Computed values

scalar-relativistic LDA predicts that an isolated system of one neutral helium atom and one neutral lanthanum atom (most stable electronic state found, E = 0 for the dissociated atoms) (remark: not checked against measurements) has an interaction energy (2.4 Å apart) of 0.097 eV, an interaction energy (2.6 Å apart) of 0.078 eV, an interaction energy (2.8 Å apart) of 0.069 eV, an interaction energy (3 Å apart) of 0.056 eV and an interaction energy (3.25 Å apart) of 0.038 eV.
r2SCAN + T-matrix and Boltzmann transport predicts that Cl on N's site in BN (F-43m) (charge +2, no free-carrier scattering, 1e20 defects/cm³) (remark: this method missed its lab check on dopants that give free carriers; the defect's scattering is probably a little low) has a mean phonon-defect scattering rate from the force-constant change alone (3 THz) of 0.039 ns⁻¹, a mean phonon-defect scattering rate from the force-constant change alone (4 THz) of 0.13 ns⁻¹, a mean phonon-defect scattering rate from the force-constant change alone (6 THz) of 0.75 ns⁻¹, a mean phonon-defect scattering rate from the force-constant change alone (8 THz) of 2.7 ns⁻¹, a mean phonon-defect scattering rate from the force-constant change alone (12 THz) of 18 ns⁻¹ and a mean phonon-defect scattering rate from the force-constant change alone (16 THz) of 73 ns⁻¹.
r2SCAN+rVV10 predicts that a surface O atom (bonded to 3 Ru, and to Hf of the adsorbate; 0.1 Å above the adsorbate-free surface's top heavy atom) beside intact adsorbed HfCp(NMe2)3 on Ru(0001) surface with a 1/4 ML p(2×2) oxygen adlayer in hcp hollow sites (surface concentration Γ = 0.99 nm⁻²) has a shortest bond length O-Ru of 2.04 Å, a longest bond length O-Ru of 2.11 Å and a bond length O-Hf (to the adsorbate) of 2.16 Å.
ωB97M-V//r2SCAN+rVV10 predicts that the reaction O-H* + HfCpCl3 → O-HfCl3* + CpH (HfCpCl3 = trichloro(cyclopentadienyl)hafnium) at a full inhibitor layer of bis(dimethylamino)dimethylsilane (bound by SiMe2(NMe2)2 + H* → SiC4H12N* + C2H7N; 2.1 per nm²) on a-SiO₂ with an OH site density of 4.1 sites/nm² (A = 1.45 nm² per cell) (remark: not checked against measurements; one patch of a glass that a learned potential made; the separated products may be too high; the slab has a lower form) has a reaction energy (from the separated reactants to the separated products) of 0.47 eV.
HSE06 on r2SCAN+rVV10 geometries predicts that an isolated slab of 3 cation layers cleaved from bulk α-Ga₂O₃ (corundum, R3̄c) along the (112̄0) plane (indices in the a, b, c = 5.0, 5.0, 13.4 Å setting, adsorbate-free) (remark: this method missed its lab check; it may have no barrier to the lower form; only metastable; the k-mesh can miss a band edge) has an ionisation energy (from the bulk band edge, mean of both faces) of 9.38 eV.
HSE06 ΔSCF predicts that an O atom (bonded to 2 Hf at 1.92 to 2.01 Å with an angle of 138°; 2.6 Å into the amorphous HfO2 from the interface) in a stack of HfO₂/In-terminated InAs(001) (remark: atoms' shifts narrowly missed their lab check; one small model of the interface) has a core-level O 1s binding-energy shift (relative to the mean line inside the amorphous HfO2) of -0.89 eV.
ωB97M-V/SMD//B3LYP-D4 gives the aqueous cleavage of the Si-Si bond of Si(SiH3)(PH2)(OH)-SiH3 (a cluster model of silicon with phosphorus) by F⁻ (explicit solvation by 3 further H2O, 1 mol dm⁻³ etchant, by an associative mechanism) (remark: this method missed its lab check) a gas-phase electronic part of the Gibbs energy barrier at 25 °C of -94.9 kJ/mol, a continuum solvation part of the Gibbs energy barrier at 25 °C of 95.9 kJ/mol, a zero-point part of the Gibbs energy barrier at 25 °C of 6.7 kJ/mol, a thermal enthalpy part of the Gibbs energy barrier at 25 °C of -1.9 kJ/mol and an entropic (-TΔS) part of the Gibbs energy barrier at 25 °C of 59.5 kJ/mol.
DFT (r2SCAN) predicts that the Σ3 (111)[11̄0] symmetric tilt CSL boundary in CsCl-type RhAl with Rh substituted by Mo (solute coverage of one atom per 0.61 nm²) (remark: not checked against measurements) has a segregation energy from a substitutional site in bulk RhAl (negative if bound) (most stable site) of -0.62 eV.
LAK on r2SCAN geometries gives an O atom (bonded to 2 In and 2 Zn; 3.21 Å from the defect) at interstitial H (charge -1; as a hydroxyl; nearest metals Zn at 2.4 Å, Zn at 2.6 Å, In at 2.8 Å, In at 2.8 Å and In at 2.9 Å) in non-crystalline InGaZnO₄ (remark: such values missed their lab check; a learned potential made the glass; it may ionize in a larger cell; metals trap two of the electrons, and in HSE06 such forms are almost never as stable as charge +1) a quadrupole coupling C_Q of ¹⁷O of -3.40 MHz.
TASK on r2SCAN geometries predicts that R3m InGaZnO₄ with 11.1% of the Zn atoms replaced by Zr (1.4×10²¹ cm⁻³) (Ga/Zn layer-ordered crystal, periodic neutral dopants, pristine r2SCAN cell, no SOC) (remark: not checked against measurements) has a number of free electrons per dopant of 2.
transition-state theory on r2SCAN+rVV10 gives the reaction [C4H4N]* + Mo(CO)6 → [C4H4N]Mo(CO)5* + CO at a full inhibitor layer of pyrrole (bound by pyrrole → C4H4N* + ½ H2; 4.6 per nm²) on bare molybdenum(110) (supercell area 1.54 nm², p_gas = 10 Pa) (remark: not checked against measurements; with estimated vibrations) a Arrhenius activation energy of the reaction from the adsorbed state (250 °C) of 0.86 eV, a log10 of the prefactor of the reaction from the adsorbed state in s⁻¹ (250 °C) of 9.0, a log10 of the rate constant of the reaction from the adsorbed state in s⁻¹ (250 °C) of 0.7, a log10 of the reverse rate constant in s⁻¹ (250 °C) of 7.5 and a log10 of the reaction probability per collision (250 °C) of -11.1.
optB88-vdW//rev-vdW-DF2 predicts that the elementary step SiCl₂* + * → SiCl* + Cl* on Ni(111) (remark: not checked against measurements) has a reaction energy (each species adsorbed separately) of -0.53 eV.
scalar-relativistic ωB97M-V predicts that an isolated pair of neutral Ru and In atoms (lowest electronic state found, relative to the separate atoms) (remark: not checked against measurements) has an interaction energy (0.8 Å apart) of 593.4 eV, an interaction energy (0.9 Å apart) of 364.4 eV, an interaction energy (1 Å apart) of 233.5 eV, an interaction energy (1.1 Å apart) of 152.6 eV, an interaction energy (1.2 Å apart) of 100.2 eV and an interaction energy (1.3 Å apart) of 65.68 eV.
r2SCAN ΔSCF on r2SCAN+rVV10 geometries gives the 4H-SiC(0001̄) surface with each topmost C atom capped by one H atom a core-level Si 2p3/2 binding energy (interior line, about 4 Å deep, from the vacuum level, calibrated to one measured line) of 103.43 eV and a core-level C 1s binding energy (interior line, about 4 Å deep, from the vacuum level, calibrated to one measured line) of 285.88 eV.
PBE0-D3(BJ)//ωB97X-D3(BJ) predicts that dissociative electron capture by gaseous BOF₂ to give BF₂ + O⁻ (remark: not checked against measurements) has a thermochemical threshold energy at 0 K of 4.27 eV.
ωB97M-V//ωB97X-D3(BJ) gives dissociative electron capture by gaseous ReOCl₂ to give ReOCl + Cl⁻ (remark: not checked against measurements) a thermochemical threshold energy at 0 K of 0.72 eV.